Computed values

| compound | system | functional | remark | shortest adsorbate–surface O–H distance (O of the adsorbate, H of the surface) [Å] | shortest adsorbate–surface H–N distance (H of the adsorbate, N of the surface) [Å] | shortest adsorbate–surface H–O distance (H of the adsorbate, O of the surface) [Å] | total Bader charge of the adsorbed molecule [e] |
|---|---|---|---|---|---|---|---|
| a-SiO2 with an OH site density of 4.1 sites/nm² | H2O adsorbed on a full inhibitor layer of benzotriazole (bound by benzotriazole + OH* → C6H4N3* + H2O; 2.1 per nm²), 1.45 nm² cell | r2SCAN+rVV10 | one patch of a glass that a learned potential made; the slab has a lower form | 1.53 | 1.81 | 1.89 | 0.01 |